{"compound": "Al1 H1 O4 Sr3", "space_group": "I4/mcm, No. 140", "system": "neutral missing Al atom, 36-atom cell, from the pure elements", "method": "rVV10", "remark": "doubtful: it includes the strain energy of another functional's geometry", "formation energy [eV]": 11.30}
{"compound": "Co1 Ir2 Sc3", "space_group": "P-3m1, No. 164", "system": "neutral missing Ir atom (site 2 of 3), 36-atom cell, from the pure elements", "method": "r2SCAN", "formation energy [eV]": 2.47}
{"compound": "hexagonal delafossite ScCuO2", "system": "Cu-site Pt, 1 in 8", "method": "LDA", "remark": "doubtful: the moment doesn't fit the electron count, so bands are partly filled on this k-mesh", "net spin moment of the cell [μB]": 0.878, "largest spin moment on one atom [μB]": 0.327}
{"compound": "D024 TiPt3", "space_group": "P63/mmc, No. 194", "system": "Pt-site Si (site 2 of 2), 1 in 24", "method": "r2SCAN", "lattice constant a [Å]": 5.546, "lattice constant c [Å]": 9.033, "change in volume per atom [%]": -0.140}
{"compound": "Rb2SiH5F", "space_group": "I4mm", "system": "(100) surface, 11.4 Å film", "method": "LDA", "electron affinity [eV]": 2.06}
{"compound": "Co1 Mg1 Zr1", "space_group": "Cmcm, No. 63", "system": "neutral Mg-on-Co antisite defect, 36-atom cell", "method": "HSE06", "density of states within about 0.4 eV of the Fermi level [states/eV per atom]": 0.477}
{"compound": "F2 Mn1 S6", "space_group": "C2/m, No. 12", "method": "rVV10", "remark": "not the ground state", "magnetic moment [μB per atom]": 0.56}
{"compound": "Ir1 La2 O2 P2 Rh1", "space_group": "P-4m2, No. 115", "system": "Rh-site In, 1 in 4", "method": "PBEsol", "substitution energy [eV]": 3.23}